Computed values

orthorhombic BaCaZnP$_2$ (Cmc2$_1$) | r2SCAN with spin–orbit coupling (remark: The undoped crystal's own electrons and holes change the coefficient by 10 μV/K or more up to 10¹⁸ per cm³ at 900 K, and the second set's often at heavier doping and lower temperature too. Those values hang on the gap, and on giving electrons and holes the same relaxation time. r2SCAN usually makes a gap too narrow. HSE06 gives these bands a gap of 1.18 eV) | intrinsic Seebeck coefficient at 600 K with DOS scattering -588 μV K⁻¹ | intrinsic Seebeck coefficient at 900 K with DOS scattering -416 μV K⁻¹
tetragonal In$_2$AsP (I$\bar{4}$2d) | r2SCAN with spin–orbit coupling (remark: The undoped crystal's own electrons and holes change the coefficient by 10 μV/K or more up to 10¹⁸ per cm³ at 600 K and up to 10¹⁹ at 900 K, and the second set's often at heavier doping and lower temperature too. Those values hang on the gap, and on giving electrons and holes the same relaxation time. r2SCAN usually makes a gap too narrow. HSE06 gives these bands a gap of 0.88 eV) | intrinsic Seebeck coefficient at 300 K with DOS scattering -890 μV K⁻¹ | intrinsic Seebeck coefficient at 600 K with DOS scattering -422 μV K⁻¹ | intrinsic Seebeck coefficient at 900 K with DOS scattering -266 μV K⁻¹
orthorhombic La$_3$SbN$_2$ (Pmmn) | r2SCAN with spin–orbit coupling (remark: The undoped crystal's own electrons and holes change the coefficient by 10 μV/K or more up to 10¹⁸ per cm³ at 300 K, up to 10¹⁹ at 600 K and up to 10²⁰ at 900 K, and the second set's often at heavier doping and lower temperature too. Those values hang on the gap, and on giving electrons and holes the same relaxation time. r2SCAN usually makes a gap too narrow. HSE06 gives these bands a gap of 0.25 eV) | intrinsic Seebeck coefficient at 300 K with DOS scattering -173 μV K⁻¹ | intrinsic Seebeck coefficient at 600 K with DOS scattering -75 μV K⁻¹ | intrinsic Seebeck coefficient at 900 K with DOS scattering -33 μV K⁻¹
orthorhombic Sr$_3$Al$_2$Ge$_2$ (Immm) | HSE06 with spin–orbit coupling | intrinsic Seebeck coefficient at 300 K with DOS scattering -14 μV K⁻¹ | intrinsic Seebeck coefficient at 600 K with DOS scattering -9 μV K⁻¹ | intrinsic Seebeck coefficient at 900 K with DOS scattering -3 μV K⁻¹